1. trigonal Si3C in P31m, No. 157: GFN1-xTB (tight binding) energy of mixing from Si and C in the P63/mmc structure 123.7 meV/atom